* COOH adsorbed on Ir(111) precovered with 1.2 (EtCp) per nm², 1.61 nm² cell: rev-vdW-DF2 shortest bond from adsorbate O to surface Ir 2.21 Å, shortest bond from adsorbate C to surface Ir 1.98 Å, longest O-C bond length within the adsorbate 1.34 Å, O-H bond length within the adsorbate 0.98 Å